Computed values

4H-silicon carbide, W<sub>Si</sub>, 4H polytype, quasi-cubic silicon site, q = +1, 1 unpaired spin by DFT (PBEsol) (remark: its small supercell probably lowers the symmetry; rough, as its electronic state depends on the k-points) → interatomic separation r(W-C) for the 2 C atoms closest to W 1.98 Å, separation between tungsten and its 3rd closest neighbouring carbon atom 1.99 Å, W–C distance (4th nearest C atom) 2.01 Å